First-principles data

Task: estimate the HSE06 hybrid DFT result for CsCu3O2 (P-3m1, #164).
Answer: calculated band gap 2.8 eV

Q: What does r2SCAN meta-GGA give for ScMoSi (Pnma, #62)?
A: The volume is 17 Å³ per atom.